Simulation summary

- the gas-phase oxidative addition CuCl + CH3CH2I → Cu(C2H5)ClI: ωB97M-V//ωB97X-D3(BJ) (remark: this method missed its lab check on activation energies; a lower saddle may exist; backside and radical paths weren't searched) TS enthalpy relative to isolated reactants (triplet surface, T = 298 K) 205.5 kJ/mol
- gas-phase reaction Ge(NEt2)2 → GeH(NEt2) + EtN=CHMe: CCSD(T)//PBE0-D3(BJ) (remark: not checked against measurements) ΔH‡_298K for a single step 135.7 kJ/mol
- gas-phase reaction PH2Cl → PH + HCl: ωB97M-V (remark: not checked against measurements; the products need a change of spin) ΔH‡_298K for a single step 285.7 kJ/mol, Gibbs free energy of activation at 298 K and 1 bar (one step) 281 kJ/mol, Gibbs free energy of activation at 500 K and 1 bar (one step) 277 kJ/mol, Gibbs free energy of activation at 700 K and 1 bar (one step) 274 kJ/mol, ΔS‡ (298 K, 1 bar), one step 17 J/(mol K)
- the gas-phase abstraction TiCl4 + H → TiCl3 + HCl: PW6B95-D3(BJ)//ωB97X-D3(BJ) (remark: the same calculation in ωB97M-V missed its lab check on activation energies) enthalpy of the doublet transition state relative to the separated reactants at 298 K 22.3 kJ/mol
- silylation channel of the gas-phase Co(CH2CHCH2)(CO)3 + SiH2Cl2 reaction leading to Co(SiHCl2)(CO)3 + CH3CHCH2: r2SCAN-D4//ωB97X-D3(BJ) (remark: not checked against measurements; part of the path wasn't followed, so the barrier may be higher) activation enthalpy ΔH‡ at 298 K for the singlet pathway from isolated reactants 74.0 kJ/mol
- gas-phase reaction Ge(OtBu)4 + H2O → Ge(OH)(OtBu)3 + tBuOH: r2SCAN-D4//PBE0-D3(BJ) (remark: not checked against measurements; the barrier from the reactants' complex may be much higher) apparent enthalpy barrier of the single step at 298 K, relative to infinitely separated reactants 68.4 kJ/mol
- gas-phase reaction InMe2Cl + HF → InMeFCl + CH4: r2SCAN-D4//PBE0-D3(BJ) (remark: not checked against measurements; the barrier from the reactants' complex may be much higher) apparent enthalpy barrier of the single step at 298 K, relative to infinitely separated reactants 7.9 kJ/mol
- the gas-phase reaction HfCp2Cl2 + cyclo[OSiH2OSiH2OSiH2] → Hf(OSiH2OSiH2OSiH2Cl)Cp2Cl, second reactant: a molecular model of a siloxane ring of three Si; surface modeled: silica: PBE0-D3(BJ)//ωB97X-D3(BJ) (remark: not checked against measurements) activation enthalpy ΔH‡ at 298 K for the singlet pathway from isolated reactants 88.5 kJ/mol